Calculated properties

* B at the Σ13 (510)[001] symmetric tilt grain boundary in bcc Mo, most stable site, one solute atom per 0.76 nm²: r²SCAN distance between the boron solute and its closest molybdenum neighbor 2.32 Å, net Bader charge of the B solute -1.14 e, boron solute atomic volume from Voronoi analysis 10.9 Å³